DFT results

At the AM05 level, BaGeLi2SSe2Te in Cm shows an effective mass of electrons of 0.37 mₑ.
According to r2SCAN, KSe4TaTl2 in I-42m has an effective mass of electrons of 1.11 mₑ.